SnCa3Se4 (R-3m)
functional: r²SCAN+rVV10
shear modulus μ: 34 GPa
modulus of elasticity: 85 GPa

VUC2 (Pnma)
functional: r²SCAN+rVV10
shear modulus μ: 143 GPa
modulus of elasticity: 362 GPa

Al2GaP3 (Cc)
functional: r²SCAN+rVV10
shear modulus μ: 53 GPa
modulus of elasticity: 133 GPa

Hf4InN2 (Cmcm)
functional: r2SCAN meta-GGA
shear modulus μ: 95 GPa
modulus of elasticity: 242 GPa

Ir2Mg5La (Immm)
functional: r2SCAN meta-GGA
shear modulus μ: 33 GPa
modulus of elasticity: 85 GPa

Sc6GeS3 (C2/m)
functional: r2SCAN meta-GGA
shear modulus μ: 47 GPa
modulus of elasticity: 118 GPa

W31Ti (Fm-3m)
functional: r2SCAN meta-GGA
shear modulus μ: 157 GPa
modulus of elasticity: 404 GPa

Co3NiAs3S5 (R3)
functional: r2SCAN meta-GGA
shear modulus μ: 83 GPa
modulus of elasticity: 203 GPa

Hf2ZrAs (P42/n)
functional: r2SCAN meta-GGA
shear modulus μ: 69 GPa
modulus of elasticity: 176 GPa

eta-Fe3Nb3N
functional: r2SCAN meta-GGA
shear modulus μ: 117 GPa
modulus of elasticity: 297 GPa

Hf7MoP16O56 (P1)
functional: r2SCAN meta-GGA
shear modulus μ: 37 GPa
modulus of elasticity: 78 GPa

SnZn2O4 (R-3)
functional: r2SCAN meta-GGA
shear modulus μ: 35 GPa
modulus of elasticity: 93 GPa